{"compound": "one F atom replacing one O atom in amorphous In-Ga-Zn oxide (In:Ga:Zn atomic ratio 1:1:2)", "system": "at an O site originally bonded to In at 2.04 Å, Zn at 2.07 Å, Zn at 2.10 Å, In at 2.17 Å", "method": "HSE06 (relaxed in HSE06)", "remark": "a learned potential made the glass; not checked against measurements; one site in one model; one of its charges may have a lower form", "(−/+) thermodynamic transition level below the conduction band edge [eV]": -0.30}
{"compound": "orthorhombic Sb₂Se₃", "space_group": "#62", "system": "Ga substituting for Sb, on the 4c site with 5 Se neighbours at a mean 2.84 Å", "method": "DD-RSH-CAM", "remark": "a charge may not be stable; a lower state may be missing", "(2−/0) thermodynamic transition level below the conduction band edge [eV]": 0.13}
{"compound": "molybdenite (MoS₂)", "space_group": "#194", "system": "Ir substituting for Mo", "method": "DD-RSH-CAM", "remark": "spin-orbit coupling matters here, and is left out; less sure for a partly filled d or f shell", "(−/0) thermodynamic transition level below the conduction band edge [eV]": 0.59}
{"compound": "N on O's site in amorphous In-Ga oxide (In:Ga = 1:5)", "system": "at an O site originally bonded to Ga at 1.84 Å, Ga at 1.91 Å, Ga at 1.95 Å", "method": "DD-PBE0", "remark": "a learned potential made the glass; not checked against measurements, and a related check on crystals missed; a single hole may be bound too weakly; one site in one model", "(0/+) thermodynamic transition level below the conduction band edge [eV]": 1.82, "(−/0) thermodynamic transition level below the conduction band edge [eV]": 1.76, "(0/+) thermodynamic transition level above the valence band edge [eV]": 2.45, "(−/0) thermodynamic transition level above the valence band edge [eV]": 2.51}